First-principles data

r2SCAN+rVV10 predicts that a shorted capacitor of polar (Pca21) HfO2 (001) between Si-ended MoSi2(001) electrodes (8 cation planes thick, tetragonal MoSi2 strained to fit the film, abrupt single-domain model, polarization counted from cubic fluorite) (remark: not checked against measurements) has an out-of-plane electric field in the film (negative if it opposes the polarization) of 3.9 MV/cm.

r2SCAN on r2SCAN+rVV10 geometries gives a surface O atom (bonded to H and Zr, and to Ru of the adsorbate; 0.4 Å above the adsorbate-free surface's top heavy atom) beside intact adsorbed RuO4 on hydroxyl-covered monoclinic ZrO2(-111) with a bridging OH density of 4.5 × 10¹⁴ cm⁻² (at a coverage of 0.75/nm²) (remark: a bond of the surface opens) a Bader charge of O (ground state) of -1.24 e and a Bader charge of O (with the core hole, counting its charge) of -0.84 e.

DFT-LDA gives rutile TiO2 ((110) film at +0.5% biaxial strain, space group Imma) (remark: not checked against measurements; its symmetry isn't settled) a strain energy relative to the stress-free cell of 3.1 meV per formula unit and a mean in-plane stress (positive if tensile) of 3.0 GPa.

DFT (PBEsol) gives Ga_i in 4H-silicon carbide (at the global minimum of its migration energy profile) (remark: a rival form or path lies close; not checked against measurements) a relaxation volume (charge +3, Fermi level at the valence band top) of 13.0 Å³ and a relaxation volume (charge +3, Fermi level at the conduction band bottom) of 13.5 Å³.

CCSD(T)//ωB97X-D3(BJ) predicts that the gas-phase dissociative ionization e⁻ + TeMe → Te + CH3⁺ + 2 e⁻ (remark: not checked against measurements) has a thermochemical threshold energy at 0 K of 12.00 eV.

LAK + Boltzmann transport gives bcc Mo(110) with one surface Mo vacancy per cell (slab cell with in-plane area A = 112 Å^2) (remark: the same calculation in r2SCAN missed its lab check) a diffuseness 1 - p of electron scattering (share of drift momentum lost, 0 if specular) of 0.434, an added resistivity times thickness per surface of a thick film (averaged over current directions) of 4.72 μΩ cm nm, an added resistivity times thickness per surface of a thick film (current along [001]) of 5.39 μΩ cm nm, an added resistivity times thickness per surface of a thick film (current along [1-10]) of 4.06 μΩ cm nm, a diffuse-scattering cross-section per defect of 38.2 Å² and a rise in resistivity times thickness over the clean surface's, scaled to one defect per nm² of 4.16 μΩ cm nm.

PBEsol (partly with r2SCAN force constants) + T-matrix and Boltzmann transport gives As_i in β-silicon nitride (q = +2, S = 1/2, no electron-phonon scattering, defect density 1e20 cm⁻³, orientational average) (remark: the same calculation in r2SCAN missed its lab check on dopants that give free carriers; the defect's scattering is probably a little low; leaves out scattering by the defect's spin or reorientation; this method makes the pure crystal's conductivity far too high; rough, as an atom is too loosely held to be harmonic) a lattice thermal conductivity at 300 K (free paths limited by boundaries to 20 nm) of 19.4 W/(m K), a lattice thermal conductivity at 300 K (free paths limited by boundaries to 100 nm) of 41.7 W/(m K) and a lattice thermal conductivity at 300 K (free paths limited by boundaries to 1000 nm) of 73.1 W/(m K).

r2SCAN on HSE06 geometries predicts that interstitial Ta in diamond cubic Si (Fd-3m) (charge 0, spin 1/2, about C3v symmetry, nucleus: Ta with 10 Si at 2.45 to 2.81 Å, part of the defect and with the most spin) (remark: sensitive to the k-mesh) has a net spin on the atom (in its Voronoi cell) of 0.311 electrons.

r2SCAN meta-GGA predicts that a Ga atom (bonded to 5 O; to 4 O without the defect; 2.53 Å from the defect) (the higher in coupling of 2 such) at interstitial H (charge -1; as a hydroxyl; nearest metals Ga at 2.5 Å, Ga at 2.5 Å, Ga at 2.8 Å, Ga at 2.9 Å and In at 3.0 Å) in a-InGaZnO4 (remark: such values missed their lab check; a learned potential made the glass; metals trap two of the electrons, and in HSE06 such forms are almost never as stable as charge +1; includes a lasting rearrangement of the glass) has a quadrupole coupling C_Q of ⁷¹Ga of 15.6 MHz and a field-gradient asymmetry η of 0.61.

r2SCAN-D4/SMD//B3LYP-D4 gives aqueous-phase Ge–Si bond scission by OH⁻ in the Ge(OSiH3)3-SiH3 model cluster for SiGe under native oxide (3 additional explicit water molecules, 1 M etchant, associative mechanism) (remark: this method missed its lab check; the change with temperature is unreliable; ωB97M-V's barriers for Ge and SiGe are far above those from measured etch rates) a log10 of the Eyring rate per bond in s⁻¹ (80 °C, 1 mol/L of etchant) of -3.2.

DFT (PBEsol) gives In at the Σ3 (111)[1-10] symmetric tilt grain boundary in fcc Cu (one solute atom per 0.66 nm²) (remark: the same calculation in r2SCAN missed its lab check) a segregation energy from a substitutional site in bulk Cu (negative if bound) (most stable site) of 0.00 eV.

PBEsol + Boltzmann transport with a constant mean free path predicts that BaPtSb (P-6m2) (r2SCAN structure) (remark: the same calculation in r2SCAN missed its lab check; without dispersion, so weakly bound layers or chains may lie too far apart; so anisotropic that a polycrystal's value can lie far from the mean) has an ordinary weak-field Hall coefficient at 295 K (negative if electron-like) (field along a) of 7.07 ×10⁻¹⁰ m³/C, an ordinary weak-field Hall coefficient at 295 K (negative if electron-like) (field along c) of 5.45 ×10⁻¹⁰ m³/C and an ordinary weak-field Hall coefficient at 295 K (negative if electron-like) (averaged over directions) of 6.53 ×10⁻¹⁰ m³/C.

HSE06 on r2SCAN+rVV10 geometries gives monoclinic (P21/c) HfO2 with Ti on 12.5% of the cation sites (clamped to the polar phase's (111) plane at -2% biaxial strain, in its own lowest orientation, one quasi-random Hf28Ti4O64 cell) (remark: not checked against measurements; the monoclinic phase is strongly distorted) a calculated band gap (counting any defect levels) of 4.83 eV.

DD-PBE0 on r2SCAN geometries gives an extra Mg atom in densified amorphous SiO2 (averaged over the lowest-energy site in each cell) (remark: not checked against measurements; the glass is a bond-switching model) a transition level above valence band (+2/0) of 6.15 eV.

r2SCAN+rVV10 predicts that perovskite BaZrO3 ((001) film at +3% biaxial strain, space group Ima2) (remark: not checked against measurements; its symmetry isn't settled) has an effective coordination number of Zr of 5.9, a largest displacement of Zr from its ideal site of 0.01 Å and a largest displacement of O from its ideal site of 0.12 Å.

r2SCAN+rVV10 gives Sn adatom on a free-standing 1T-PtSe2 monolayer with a nearest-neighbour Se divacancy across the layer, one vacancy in the top and one in the bottom face (remark: this method missed its lab check; may not be converged) a binding energy (at its deepest site, against the free atom, positive if bound) of 4.38 eV, an energy relative to the free atom (at the transition state for passing through) of -3.02 eV, an energy relative to bulk Sn (at its deepest site) of -0.99 eV, an energy relative to bulk Sn (at the transition state for passing through) of 0.37 eV, an energy relative to an adatom on the pristine sheet (at its deepest site) of -2.75 eV and an energy relative to an adatom on the pristine sheet (at the transition state for passing through) of -1.40 eV.

ωB97M-V//r2SCAN+rVV10 predicts that the ligand transfer F* + BCl3 → Cl* + BFCl2, which hands Cl to a top Si atom (originally bonded to 3 O and 1 F) on amorphous SiO2 surface with an F coverage of 4.1 nm⁻² (cell area 1.45 nm²) (remark: r2SCAN+rVV10 missed its lab check on barriers; one patch of a glass that a learned potential made) has an activation barrier (from the adsorbed state) of 1.61 eV, a transition-state energy (relative to the separated reactants) of 1.11 eV, a reverse barrier (from the adsorbed products) of 1.39 eV and an overall barrier (largest rise from any state to a later one, desorption included) of 1.61 eV.

optB88-vdW//r2SCAN+rVV10 predicts that the reaction [C5H7O2]* + Ru(C6H6)(chd) → [C5H7O2]Ru(C6H6)* + chd (Ru(C6H6)(chd) = (benzene)(1,3-cyclohexadiene)ruthenium) at a full inhibitor layer of acetylacetone (enol) (bound by Hacac → C5H7O2* + ½ H2; 2.5 per nm²) on pristine Ru(0001) (supercell area of 1.57 nm²) (remark: not checked against measurements) has a reaction energy (from the separated reactants to the separated products) of 1.68 eV.

r2SCAN+rVV10//rev-vdW-DF2 predicts that the SiHCl2 adsorbate on the Si termination of CoSi2(111) with an existing CH2CHCH2 adlayer (6.3 CH2CHCH2 nm⁻²) (A = 1.12 nm²) (remark: the same calculation in rev-vdW-DF2 missed its lab check on clean surfaces; the surface itself rearranges; an adsorbed state may be short-lived; the search may have missed a lower arrangement of the layer) has a formation energy (against HCl(g), SiH4(g) and H2(g)) of -0.47 eV.

HSE06 hybrid DFT predicts that η-Zn2Mg (P63/mmc) (at the r2SCAN equilibrium geometry) has a product ρλ of resistivity and mean free path (constant mean free path, along a) of 16.0 ×10⁻¹⁶ Ω m², a product ρλ of resistivity and mean free path (constant mean free path, along c) of 16.5 ×10⁻¹⁶ Ω m² and a product ρλ of resistivity and mean free path (constant mean free path, from the conductivity's mean over directions) of 16.2 ×10⁻¹⁶ Ω m².

transition-state theory on rev-vdW-DF2//r2SCAN+rVV10 gives the reaction Mo(PhEt)2 → Mo(PhEt)* + PhEt* (Mo(PhEt)2 = bis(ethylbenzene)molybdenum) on clean TiN(100) (lateral cell area 1.16 nm², under 10 Pa of gas) (remark: this method missed its lab check on sticking probabilities; a by-product's leaving isn't counted; a structure isn't fully relaxed; crowded by its periodic images; from a constrained structure, not a true saddle; with estimated vibrations) a log10 of the net rate per site in s⁻¹, ignoring competing reactions (150 °C) of -3.8, a log10 of the net rate per site in s⁻¹, ignoring competing reactions (250 °C) of -3.4, a log10 of the net rate per site in s⁻¹, ignoring competing reactions (350 °C) of -3.1 and a log10 of the net rate per site in s⁻¹, ignoring competing reactions (450 °C) of -2.9.

r2SCAN + T-matrix and Boltzmann transport gives K_Al in alpha-alumina (R-3c) (1E20 defects/cm3 of charge -2, K relaxes away from the ideal site, no phonon scattering by carriers, single-mode RTA, 300 K) (remark: this method missed its lab check on dopants that give free carriers; the defect's scattering is probably a little low) a phonon frequency (below which 50% of the heat is carried) of 3.9 THz and a phonon mean free path (below which 50% of the heat is carried) of 57 nm.

DD-PBE0 on HSE06 geometries gives Al on Hf's site next to interstitial H in monoclinic HfO2 (P21/c) (charge -1, spin 1/2, about C1 symmetry, nucleus: Hf with 7 O at 2.05 to 2.36 Å and 1 H at 2.56 Å, with the most spin) (remark: this charge is never the stable one) a net spin on the atom (in its Voronoi cell) of 0.277 electrons.

a mean-field microkinetic model on r2SCAN+rVV10//rev-vdW-DF2 (worse than guessing on published processes) gives NiSi-on-NiSi(111) thermal ALD (Ni/Si-terminated starting surface, Ni(CH2CHCH2)2 pulse, then SiCl4 pulse, then H2 pulse) (doses: 10 Pa for 2 s then 100 Pa for 10 s then 100 Pa for 10 s, with 5 s purges) (remark: this model missed its lab check; growth from the precursor alone may be false; the model has no sink for the precursor's carbon, so any that stays limits growth; unlimited, CVD-like growth from an endless supply of gas, off the film's composition, with solid C favoured; the precursor alone deposits more if its residues can form a compound) a net Ni growth per cycle (400 °C) of 3.3 atoms/nm² and a net Si growth per cycle (400 °C) of 0.00 atoms/nm².

DFT-LDA predicts that polar orthorhombic (Pca21) HfO2 with Gd on 12.5% of the cation sites, Si on 6.25% of the cation sites and compensating vacancies on 3.12% of the O sites (stress-free, one quasi-random Hf26Gd4Si2O62 cell) (remark: not checked against measurements; the polar phase is strongly distorted) has a lattice constant a of 5.202 Å, a lattice constant b of 5.024 Å and a lattice constant c of 5.056 Å.

DFT-LDA predicts that wurtzite-type AlN with calcium substituted on 16.7% and germanium on 16.7% of the cation sites (0 GPa, Al32Ca8Ge8N48 quasirandom supercell, single configuration) (remark: the same calculation in HSE06 missed its lab check) has a calculated band gap (counting any defect levels) of 1.80 eV.

r2SCAN with spin–orbit coupling + Boltzmann transport with a constant mean free path gives MgPt5As (P4/mmm) (r2SCAN structure) (remark: not checked against measurements) a transverse orbital magnetoresistance Δρ/ρ (averaged over three axes, with field times mean free path at 100 T nm) of 1.1 %, a transverse orbital magnetoresistance Δρ/ρ (averaged over three axes, with field times mean free path at 1000 T nm) of 27 %, a longitudinal orbital magnetoresistance Δρ/ρ (averaged over three axes, with field times mean free path at 100 T nm) of 0.29 % and a longitudinal orbital magnetoresistance Δρ/ρ (averaged over three axes, with field times mean free path at 1000 T nm) of 10 %.

PBE0-D3(BJ) on r2SCAN+rVV10 geometries predicts that one NH3 molecule in carbon-doped oxide (SiCOH) with one CH3 for every three Si (amorphous Si30C10O55H30 model) (bottleneck aperture in one simulation box, ringed by 13 Si and 13 O atoms, centered 1.11 Å from the closest atom of the empty glass, 2.08 Å H-to-H closest contact) (remark: not checked against measurements; the glass is a bond-switching model; a lower path may be missing; the top is approximate, as no saddle converged) has a barrier to permeation (highest point of the easiest path through the glass, relative to the free gas) of 0.32 eV and a barrier to diffusion (highest point of the easiest path through the glass, relative to the lowest site) of 0.82 eV.

HSE06 on r2SCAN geometries gives an O atom (bonded to 2 In and 1 Ga; 3.53 Å from the defect) at interstitial H (charge -1; as a hydroxyl; nearest metals Zn at 2.5 Å, In at 2.6 Å, In at 2.6 Å, In at 3.0 Å and In at 3.3 Å) in a-InGaZnO (In:Ga:Zn = 10:1:1) (remark: such values missed their lab check; a learned potential made the glass; it may ionize in a larger cell; metals trap two of the electrons, and in HSE06 such forms are almost never as stable as charge +1) a quadrupole coupling C_Q of ¹⁷O of 4.97 MHz.

RPBE on r2SCAN geometries predicts that Mg on Ta's site in TaSi2 (P6222) (rich limits set by the pure elements or spontaneous vacancies, ignoring other compounds) (remark: not checked against measurements) has a solution energy (Ta-rich, Mg from bulk Mg) of 2.53 eV and a solution energy (Si-rich, Mg from bulk Mg) of 1.20 eV.

r2SCAN meta-GGA predicts that strontium-doped Hf0.5Zr0.5O2 in the polar Pca2_1 phase, Sr on 3.12% of cation sites with compensating V_O on 1.56% of O sites (one Zr16Hf15SrO63 quasi-random supercell as a single-domain (001) film, equibiaxial strain of -2%, Voigt axes set with 1 on the long axis and 3 on the polarization vector counted from the fluorite structure) (remark: not checked against measurements) has an elastic constant C44 of 92 GPa, an elastic constant C55 of 92 GPa and an elastic constant C66 of 133 GPa.

r2SCAN+rVV10 gives the originally bare (010) face of alpha-MoO3 after uptake of 10.8 HF molecules per square nanometer (cell area 1.29 nm²) (remark: a rebuilt layer, which a real surface needn't reach; from a provisional projection; the slab may be too thin) a mean F-Mo ICOHP (added F bonded to 1 Mo) of -5.86 eV and a mean F-Mo bond order ICOBI (added F bonded to 1 Mo) of 0.76.